DFT results

Compound & Space group & Case & Functional & Remark & Result \\
\hline
orthorhombic ordered Sn₀.₇₅Si₀.₂₅O₂ & No. 65 & cell parameters taken from Sn₃GeO₈ & HSE06 & - & calculated Eg 2.7 eV \\
monoclinic Hf₂ZrSnS₈ & No. 12 & - & r²SCAN+rVV10 & - & frequency of the highest optical mode at Γ in the computed cell 337.1 1/cm \\
monoclinic Cs₂BaCaZnSe₄ & No. 8 & - & PBEsol & without LO-TO splitting & maximum zone-center phonon frequency (no LO-TO splitting) 260 1/cm \\
tetragonal MgTi₂Au₃ & No. 123 & - & PBEsol & without LO-TO splitting & maximum zone-center phonon frequency (no LO-TO splitting) 248 1/cm \\